{"formula": "Pt2SSe3", "sg": "P-3m1", "case": "neutral S interstitial, 36-atom cell, from the pure elements", "xc": "SevenNet-l3i5 (machine-learned potential)", "remark": "doubtful: it includes the strain energy of another functional's geometry", "energy of formation [eV]": 2.03}
{"formula": "ordered Sn0.5Si2.5C", "sg": "#8", "xc": "GFN1-xTB (tight binding)", "N(E) within ~0.4 eV of EF [states/eV per atom]": 0.298, "highest Γ-point phonon frequency of the simulation cell [cm⁻¹]": 751.5}
{"formula": "Li2AuCd", "sg": "#225", "case": "point defect V_{Cd} (q = 0), 32-atom host supercell", "xc": "GGA-PBEsol", "N(E) within ~0.4 eV of EF [states/eV per atom]": 0.303}
{"formula": "anatase hafnia", "case": "point defect Pd_{Hf}, substitution level 1/10", "xc": "HSE06@PBE", "remark": "doubtful", "calculated largest energy gap near the Fermi level [eV]": 3.338, "expt.": "undoped HfO2 (phase not stated): band gap 5.8 eV (approximate)"}
{"formula": "Al5GaAs6", "sg": "#157", "xc": "GGA-PBEsol", "B0 [GPa]": 72}
{"formula": "Y6O8Cl", "sg": "#1", "case": "two dopants in close proximity", "xc": "r2SCAN meta-GGA", "pair association energy (negative favors association) [eV]": 0.061}
{"formula": "L10 CoNi", "sg": "P4/mmm", "xc": "EAM (force field)", "average volume per atom [Å³ per atom]": 12.0}
{"formula": "ordered PtSe0.25S1.75", "case": "point defect V_{Pt} (q = 0) (next to 6 S) in a sheet, 36-atom host supercell", "xc": "HSE06@PBE", "remark": "doubtful", "electron affinity [eV]": 6.11}
{"formula": "Cd2ZnS2Se", "sg": "Imm2", "xc": "GGA-PBEsol", "average volume per atom [Å³ per atom]": 23.9}
{"formula": "AgCu2Sn2", "sg": "C2/m", "case": "(100) surface, 7.7 Å film", "xc": "GGA-PBEsol", "calculated bandgap energy [eV]": 0.00}
{"formula": "HfZrGe2O8", "sg": "#6", "xc": "WC", "hole eff. mass (directional harmonic avg.) [mₑ]": 1.792}
{"formula": "ordered LiCl0.75Br0.25", "sg": "#65", "case": "point defect Te_{Br}, substitution level 1/4", "xc": "GGA-PBE", "cell length a [Å]": 7.545, "b-axis lattice constant [Å]": 10.67, "cell parameter along the c axis [Å]": 3.654, "mean dopant–neighbour distance over the 6 closest atoms [Å]": 2.795, "ΔV/V (per-atom volumes) [%]": 2.201}
{"formula": "ordered TaAs0.5P0.5", "sg": "#44", "case": "(0 1 0) face, 8.5 Å thick film", "xc": "GGA-PBEsol", "E_surf [J/m^2]": 2.88}
{"formula": "In2NAs", "sg": "#160", "case": "(11-20) face, 5.8 Å thick film", "xc": "WC", "electron affinity [eV]": 4.49}
{"formula": "BaMg4Si3", "sg": "#123", "xc": "MS2", "N(E) within ~0.4 eV of EF [states/eV per atom]": 0.125}
{"formula": "magnesium chromate", "sg": "#63", "xc": "GGA-PBEsol", "formation enthalpy [eV/atom]": -2.21, "expt.": "MgCrO4 (phase not stated): formation enthalpy -2.3 eV/atom"}